Computed values

Crystal  System  Method  Remark  Thermodynamic energy threshold E$_{thr}$ at 0 K [eV]
GeCl$_2$⁻ + H$_2$O⁺ ion-pair channel of gas-phase GeCl$_2$(OH$_2$) under electron impact  -  B2GP-PLYP-D3(BJ)//ωB97X-D3(BJ)  not checked against measurements  11.57
gas-phase dissociative electron attachment e⁻ + SiMe2(NH2) → SiMe2 + NH2⁻  -  r2SCAN-D4//ωB97X-D3(BJ)  not checked against measurements  3.05
gas-phase dissociative ionization e⁻ + Ag(CNMe) → Ag⁺ + CNMe + 2 e⁻  CNMe: methyl isocyanide  B2GP-PLYP-D3(BJ)//ωB97X-D3(BJ)  not checked against measurements  7.85
the gas-phase dissociative ionization e⁻ + RuMeF2 → RuF2⁺ + CH3 + 2 e⁻  -  B2GP-PLYP-D3(BJ)//ωB97X-D3(BJ)  not checked against measurements  12.36
gas-phase dissociative ionization e⁻ + SnCl(NMe2)2 → SnCl(NMe2) + NMe2⁺ + 2 e⁻  -  B2GP-PLYP-D3(BJ)//ωB97X-D3(BJ)  not checked against measurements; a ground state's spin is unsure; the ion is taken intact, though it has a lower isomer  9.47
gas-phase dissociative ionization e⁻ + Si(nBu)F2 → SiF2 + nBu⁺ (rearranged) + 2 e⁻  -  B2GP-PLYP-D3(BJ)//ωB97X-D3(BJ)  not checked against measurements  8.71
gas-phase dissociative ionization e⁻ + HiPr-amd → CH3CHNC(CH3)NHCH(CH3)2⁺ + CH3 + 2 e⁻  parent molecule: N,N'-diisopropylacetamidine  r2SCAN-D4//ωB97X-D3(BJ)  -  8.09
H⁻ + CF$_3$CHCF channel in DEA to gaseous CF$_3$CH=CHF  parent molecule: (E)-1,3,3,3-tetrafluoropropene  r2SCAN-D4//ωB97X-D3(BJ)  not checked against measurements  3.93
gas-phase DEA channel Co(SiH$_3$)(CO) + e⁻ → Co(SiH$_3$)⁻ + CO  -  PBE0-D3(BJ)//ωB97X-D3(BJ)  not checked against measurements; a ground state's spin is unsure  0.56
gas-phase electron-impact dissociative ionization e + TaF$_5$(NH$_3$) → TaF$_4$(NH$_3$)⁺ + F + 2e  -  B2GP-PLYP-D3(BJ)//ωB97X-D3(BJ)  not checked against measurements  12.75
F-loss channel forming CaF⁻ in DEA to gaseous CaF$_2$  -  ωB97M-V//ωB97X-D3(BJ)  not checked against measurements  5.05
ionizing collision of an electron with a free ZnCl$_2$ molecule producing ZnCl + Cl⁺ + 2e  -  ωB97M-V//ωB97X-D3(BJ)  not checked against measurements  17.39
the gas-phase dissociative ionization e⁻ + NiI(NH2) → Ni(NH2) + I⁺ + 2 e⁻  -  PBE0-D3(BJ)//ωB97X-D3(BJ)  not checked against measurements; includes a large, rough spin-orbit shift  13.47
ionizing collision of an electron with a free NiF(OH) molecule producing Ni(OH) + F⁺ + 2e  -  r2SCAN-D4//ωB97X-D3(BJ)  not checked against measurements  22.84
reaction CHF=CH(g) + e⁻ → C$_2$H$_2$⁺(g) + F(g) + 2e⁻  parent molecule: 2-fluorovinyl radical  CCSD(T)//ωB97X-D3(BJ)  not checked against measurements  13.21
the gas-phase dissociative ionization e⁻ + Al(iBu)2 → Al(iBu) + iBu⁺ (rearranged) + 2 e⁻  -  r2SCAN-D4//ωB97X-D3(BJ)  not checked against measurements  8.36
F-loss channel forming PbOF⁻ in DEA to gaseous PbOF$_2$  -  PBE0-D3(BJ)//ωB97X-D3(BJ)  not checked against measurements  -0.58
gas-phase dissociative electron attachment e⁻ + EtSH → C2H5 + SH⁻  parent molecule: ethanethiol  ωB97M-V//ωB97X-D3(BJ)  not checked against measurements  0.87
gas-phase DEA reaction CH$_2$(SiH$_3$)$_2$ + e⁻ → SiH$_3$CHSiH$_3$ + H⁻  parent molecule: 1,3-disilapropane  B2GP-PLYP-D3(BJ)//ωB97X-D3(BJ)  not checked against measurements  3.61
the gas-phase dissociative electron attachment e⁻ + TiH3(SH) → TiH2(SH) + H⁻  -  B2GP-PLYP-D3(BJ)//ωB97X-D3(BJ)  not checked against measurements  1.80
gas-phase DEA channel Rh(CO)$_3$(NO) + e⁻ → Rh(CO)$_2$(NO)⁻ + CO  -  ωB97M-V//ωB97X-D3(BJ)  not checked against measurements; the double hybrid and the other functionals disagree  -1.05
the gas-phase dissociative ionization e⁻ + CaCl2 → CaCl + Cl⁺ + 2 e⁻  -  CCSD(T)//ωB97X-D3(BJ)  not checked against measurements  17.88
electron-impact ion-pair formation from gas-phase SiF$_2$(NH$_2$) yielding SiF$_2$⁺ and NH$_2$⁻  -  PBE0-D3(BJ)//ωB97X-D3(BJ)  not checked against measurements  12.73
the gas-phase dissociative electron attachment e⁻ + PhNHMe → C7H8N⁻ (SMILES C[N]c1ccccc1) + H  parent molecule: N-methylaniline  r2SCAN-D4//ωB97X-D3(BJ)  not checked against measurements  2.10
gas-phase dissociative electron attachment e⁻ + MoCp(OH) → MoCp⁻ + OH  -  ωB97M-V//ωB97X-D3(BJ)  not checked against measurements  4.40
gas-phase dissociative ionization e⁻ + Si(OH)2(OMe) → Si(OH)2⁺ + OCH3 + 2 e⁻  -  ωB97M-V//ωB97X-D3(BJ)  not checked against measurements  11.74
gas-phase ion-pair formation e⁻ + SnH(OMe)3 → SnH(OMe)2⁻ + OCH3⁺ (rearranged) + e⁻  -  B2GP-PLYP-D3(BJ)//ωB97X-D3(BJ)  not checked against measurements  7.91
the gas-phase dissociative ionization e⁻ + Cu(OMe) → Cu + OCH3⁺ (rearranged) + 2 e⁻  -  CCSD(T)//ωB97X-D3(BJ)  not checked against measurements  9.80
gas-phase ion-pair formation e⁻ + RhCp(cod) → RhCp⁻ + cod⁺ + e⁻  cod: 1,5-cyclooctadiene  B2GP-PLYP-D3(BJ)//ωB97X-D3(BJ)  not checked against measurements; the double hybrid and the other functionals disagree  12.09
the gas-phase dissociative electron attachment e⁻ + SiEt2Cl → SiEtCl + C2H5⁻  -  ωB97M-V//ωB97X-D3(BJ)  not checked against measurements  2.35
the gas-phase dissociative electron attachment e⁻ + OsOF → OsO + F⁻  -  ωB97M-V//ωB97X-D3(BJ)  not checked against measurements; a ground state's spin is unsure; spin-contaminated; lacks the spin-orbit correction  2.42
O-loss channel forming CrOBr⁻ in DEA to gaseous CrO$_2$Br  -  ωB97M-V//ωB97X-D3(BJ)  not checked against measurements; unsure, as CCSD(T) disagrees  2.13